First-principles data

- amorphous hydrogenated silicon with 10 at.% hydrogen content (simulated as H12Si108), reaction Si-H + H2 → Si-H + H2 of one molecule with one Si-H bond, at one 1.5 Å bond picked for a low transition state, with the attacked Si bonded to 1 H and 3 Si, and the leaving H to 1 Si: rev-vdW-DF2 on r²SCAN+rVV10 geometries (remark: not checked against measurements; a learned potential made the glass; some cells of the glass have a lower form) pre-reaction complex (PRC) formation energy from the free gas molecule and the empty glass host 1.25 eV
- Cu2CaGe2 [I4/mmm, No. 139]: RPBE + Boltzmann transport (remark: the same calculation in r2SCAN missed its lab check) phonon-limited electrical resistivity along a at 373 K 18.4 μΩ·cm, ρ_ph along the c axis at 373 K 9.70 μΩ·cm, ρ_ph,avg at 373 K (average over directions) 14.2 μΩ·cm
- bare (110)-oriented tungsten surface, ordered monolayer of the phosphonic acid C2H7O3P (R-PO(OH)2 → RPO3H* + ½ H2, R = ethyl), 1-molecule cell, 4.72 molecules/nm²: BEEF-vdW on rev-vdW-DF2 geometries (remark: not checked against measurements) average reaction energy per adsorbate (uncoated surface and gas as reference, negative = favourable) -2.34 eV, WF of the uncoated surface 5.07 eV
- aqueous cleavage of the Si-Si bond of SiH3-SiH3 (a cluster model of silicon) by water (helped by ethylenediamine), 3 additional explicit water molecules, 1 M etchant, associative mechanism: LC-ωPBE-D3(BJ)/SMD//B3LYP-D4 (remark: this method missed its lab check; in ωB97M-V/SMD it lies below a neighboring minimum, so is no barrier from that side) free energy of the third activated complex (H transfer) relative to the sum of the individual reactant free energies at 25 °C 62.3 kJ mol⁻¹
- gaseous BH2(NCO), name: (isocyanato)borane: ωB97M-V without VV10//ωB97X-D3(BJ) net dipole moment 0.99 D
- MoCl4 on Si-terminated Mo5Si3(110): detailed balance with unit sticking on r²SCAN+rVV10//rev-vdW-DF2 (remark: the same calculation in rev-vdW-DF2 missed its lab check on binding energies; a bond is so stretched that an adsorbate may be little more than its pieces; some starts fell apart, so it may be short-lived) base-10 logarithm of the desorption rate constant in s⁻¹ at 200 °C -18.0, base-10 logarithm of the desorption rate constant in s⁻¹ at 300 °C -11.6, base-10 logarithm of the desorption rate constant in s⁻¹ at 400 °C -7.2
- slab model of the tetragonal ZrO2 (110) surface (P42/nmc, free-standing, 4 cation layers), indices based on a 3.6 × 3.6 × 5.2 Å unit cell, F substituted for 2 O per 26 Å² on each face, 2 F per O removed: HSE06 on r²SCAN+rVV10 geometries (remark: not checked against measurements; the film left that phase as it relaxed, and what it became depends on the search; the bare film was held to its symmetry) oxygen-to-fluorine substitution energy of the bare film per O replaced by 2 F (reactant HF, byproduct H2O, negative if favorable) -2.939 eV
- 3C-SiC [F-43m, No. 216], gold at an interstitial site, lowest-energy state along the hop path: HSE06 (remark: not checked against measurements) minimum principal component of the elastic dipole tensor, charge state +1, Fermi level at the valence band maximum (positive for expansion) 24.4 eV, intermediate principal value of the elastic dipole tensor (positive = expansive) for charge state +1, Fermi level at the VBM 25.0 eV, P_max(q = +1, E_F = E_VBM), largest eigenvalue of the elastic dipole tensor (positive = expansion) 25.4 eV
- monoclinic HfO2, magnesium atom occupying a hafnium lattice site neighboring hydrogen at an interstitial site, most favourable atomic arrangement for each defect charge: DD-r²SCAN (remark: not checked against measurements) minimum principal component of the elastic dipole tensor, charge state -1, Fermi level at the valence band maximum (positive for expansion) -3.4 eV, intermediate principal value of the elastic dipole tensor (positive = expansive) for charge state -1, Fermi level at the VBM 0.0 eV, P_max(q = -1, E_F = E_VBM), largest eigenvalue of the elastic dipole tensor (positive = expansion) 6.0 eV
- aqueous-phase reaction of the OH⁻ anion with the cyclic silicon nitride cluster Si(OH)2NH(SiH2NH)2 that breaks the Si–N bond of Si(OH)2-NH, extra explicit waters: 3, etchant: 1 M, mechanism: associative, path: alternative to the lowest found: ωB97M-V/SMD//B3LYP-D4 (remark: this method missed its lab check; ωB97M-V's Si-N barriers are far below those from measured etch rates) Gibbs free energy barrier at 25 °C (largest rise from the reactants or any preceding minimum) 54.6 kJ mol⁻¹
- Mo6SbS8 [R-3, No. 148], r2SCAN-optimized geometry: PBEsol ρ₀λ product along a (constant mean free path approximation) 65.8 ×10⁻¹⁶ Ω m², ρλ along the c axis at constant λ 26.1 ×10⁻¹⁶ Ω m², product of bulk resistivity and electron mean free path ρ_0λ (constant λ, conductivity averaged over directions) 43.6 ×10⁻¹⁶ Ω m²
- amorphous In-Ga-Zn-O (In:Ga:Zn = 2:1:2), Zn atom (bonded to 4 O at 1.90 to 2.23 Å), quenched sample no. 1, free of defects: r²SCAN with semicore states (remark: such values missed their lab check; a learned potential made the glass) zinc-67 quadrupolar coupling C_Q 36.1 MHz
- gas-phase dissociative electron attachment e⁻ + MoCpH2 → MoCpH⁻ + H: CCSD(T)//ωB97X-D3(BJ) (remark: not checked against measurements) 0 K thermochemical threshold energy 1.85 eV
- aqueous-phase ligand exchange [Al(H3SiO4)(H2O)5]²⁺ + H3SiO4⁻ → [Al(H3SiO4)2(H2O)4]⁺ + H2O, ligand, in any protonation state: silicate: r²SCAN-D4/SMD//B3LYP-D4 with 12 explicit outer waters (remark: the same calculation in ωB97M-V/SMD missed its lab check; the method's mean absolute error on like measurements is 1.9 log units) log10 of the association constant at 25 °C 3.5
- amorphous-phase Si2N2O, reaction Si-N + H2 → Si-H + H-N of one molecule with one Si-N bond, at one 1.69 Å bond picked as typical, with the attacked Si bonded to 1 O and 3 N, and the leaving N to 3 Si at angles of 90° and 156° to the bond, with the molecule beside it, before it reacts: r²SCAN+rVV10 (remark: a learned potential made the glass) interatomic distance from the attacked Si center to the leaving-group N 1.69 Å, internuclear distance r between the target silicon and the molecule's hydrogen atom that attacks it 3.14 Å, H(attacking)–H(transferred) distance 0.74 Å, N···H distance (leaving atom to transferred atom) 2.67 Å
- a-SiO2 functionalized with OH at 4.1 groups/nm², surface O atom (bonded to H and Si, and to In of the adsorbate; donating an H bond to O; 0.3 Å below the adsorbate-free surface's top heavy atom) beside intact adsorbed InCl3, 0.69 nm⁻² coverage: r²SCAN on r²SCAN+rVV10 geometries (remark: one small patch, and a learned potential made the glass; the surface is metastable, as it has a lower form) Bader atomic charge q(O) in the electronic ground state -1.50 e, final-state Bader charge of O, including the core-hole charge -0.90 e
- Cp adsorbed on Al/Ni-terminated NiAl(110) precovered with 3.7 I per nm², 1.64 nm² cell: rev-vdW-DF2 Bader charge on the adsorbate (net) -0.90 e, ΔΦ_ads -0.20 eV, highest harmonic wavenumber of the adsorbate 3094 cm^-1
- CO-precovered Ru(0001) (3.9 CO per nm²) with adsorbed CCHC(C)CHCHCC, surface cell area 1.02 nm²: rev-vdW-DF2 (remark: this method missed its lab check on clean surfaces) ΔE_form (ref. CH4(g) and H2(g)) 8.49 eV, adsorption energy relative to that on the clean surface (positive = destabilized) 0.28 eV
- amorphous In-Ga-Zn-O (In:Ga:Zn = 2:2:1), O atom (bonded to 1 In, 2 Ga and 1 Zn; 2.36 Å from the defect) at interstitial H (charge +1; as a hydroxyl; nearest metals Ga at 2.4 Å, Zn at 2.5 Å, Ga at 2.5 Å, Ga at 2.8 Å and In at 2.9 Å): r2SCAN (remark: not checked against measurements; a learned potential made the glass; includes a lasting rearrangement of the glass; without the cell's charged background, about 0.2 eV higher per unit of positive charge; with the core hole its sign may differ) initial-state O 1s core-level binding energy shift relative to the O average in the defect-free film 0.31 eV, ΔE_B(O 1s, initial state) with respect to the same site in the defect-free cell 0.20 eV
- H-passivated Si0.5Ge0.5(100)-2×1 surface with one H atom per dimer atom, band of the Mo-Si stretch of Si bonded to two Ge, Mo and Si (mixed with the motion of the slab's own bonds; one mode per cell) at the reacting site after the step Si-H* + MoO2Cl2 → Si-MoO2Cl* + HCl, cell area 1.2 nm²: PBEsol (remark: one random arrangement of the alloy; the product may have lower forms) average bond length for the stretching mode 2.537 Å
- Mo((CH3)3CN)2(C2H5)Cl adsorbed on Mo(110): rev-vdW-DF2 (remark: a bond is so stretched that an adsorbate may be little more than its pieces; some starts fell apart, so it may be short-lived) shortest Mo(adsorbate)–Mo(surface) bond length 2.58 Å, nearest surface Mo distance from adsorbate H 2.16 Å, nearest surface Mo distance from adsorbate N 1.99 Å, nearest surface Mo distance from adsorbate Cl 2.48 Å, intra-adsorbate Mo–C bond length 2.18 Å, maximum C-C bond length within the adsorbate 1.54 Å
- amorphous-phase Al2SiO5, reaction Si-O + HF → Si-F + H-O of one molecule with one Si-O bond, at the TS for cleavage of one typical Si–O bond (length 1.63 Å, Si–O–Si angle 170°, Si center bound to 4 O, departing O to 2 Si): r²SCAN+rVV10 (remark: a learned potential made the glass; other bonds change too; the highest of 2 saddles) net charge on the attacked Si by Bader partitioning 3.24 e, QTAIM charge of the leaving O atom -1.49 e, Bader effective charge of the F atom originating from the molecule -0.86 e, Bader charge of the transferred hydrogen 0.66 e
- γ-TiAl(110) slab with one Ge-for-Al substitution in the top atomic layer of its Al-terminated surface, Miller indices refer to the four-atom cell: RPBE on rescaled rev-vdW-DF2 geometries (remark: the same calculation in rev-vdW-DF2 missed its lab check on pure metals) E_sub (Ge replacing Al, solid Ge and Al as references) -0.57 eV, E_seg (vs. equivalent site 5.5 Å deep, negative when this site is preferred) -0.42 eV
- adsorbed Si2H6 on Ni–Si-terminated NiSi(010) (lattice constants ordered b < a < c): rev-vdW-DF2 ΔZPE_ads 0 eV, Bader charge on the adsorbate (net) -0.05 e, ΔΦ upon adsorption (1 adsorbate per 1.16 nm²) -0.18 eV, highest harmonic wavenumber of the adsorbate 2151 cm^-1